{"formula": "hexagonal Ce2NiSi3(11-20) surface", "sg": "P-6m2", "case": "6.0 Å thick film", "xc": "r2SCAN", "E_vac − EF [eV]": 3.68}
{"formula": "orthorhombic TiMo(010) surface", "sg": "Cmmm", "case": "21.0 Å thick film", "xc": "PBE", "E_vac − EF [eV]": 4.59}